First-principles data

| Compound | Symmetry | System | Functional | Remark | Result |
|---|---|---|---|---|---|
| Cu8Mg16In7MoSe32 | P1 | - | r²SCAN+rVV10 | - | heat of formation -0.92 eV atom⁻¹ |
| kappa-phase Hf$_{9}$Mo$_{4}$B | - | (10$\bar{1}$0) facet | r²SCAN | - | E$_{surf}$ 2.29 J m-2 |
| Mg$_{3}$ZrZn$_{4}$ | P4/mmm | - | r²SCAN | - | lowest formation energy of an A$_{B}$ + B$_{A}$ antisite defect pair 0.38 eV |
| BaSnS3 | Pnma | - | DD-r²SCANH with spin-orbit coupling | - | computed band gap 1.97 eV |
| Cu16Hg7OsSi8Te24S8 | Cm | (111) surface | r²SCAN+rVV10 | - | E$_{surf}$ 0.46 J m-2 |
| baddeleyite-type hafnium dioxide | - | As$_{i}$ | the study of a defect (r²SCAN, against HSE06's band edges) | - | E$_{form}$ (mid-gap Fermi level, growth conditions favoring the defect) 5.17 eV; ΔE$_{f}$ of the interstitial (E$_{F}$ at mid-gap, μ of the pure element) 5.17 eV |
| orthorhombic zinc germanium dinitride | Pna2$_{1}$ | - | HSE06 with spin-orbit coupling where it matters, at 300 K | - | density of states effective mass for electrons m$_{de}$ with the HSE06 hybrid functional 0.22 m₀ |
| Sr2Pt4SbAs2 | I-4m2 | - | RPBE | −0.26 eV on another face | H adsorption energy (RPBE) -0.05 eV |
| NbNiAs | Pnma | - | r²SCAN | - | lowest formation energy of an A$_{B}$ + B$_{A}$ antisite defect pair 2.58 eV |
| DyRhBi | P-62m | - | r²SCAN | - | cell volume per atom 22.1 A^3/atom |
| ScTa2S6 | C2/m | - | r²SCAN+D4 | - | cell volume per atom 20.9 A^3/atom |
| Cs$_{3}$LaF$_{6}$ | C2/m | - | r²SCAN | - | cell volume per atom 25.6 A^3/atom |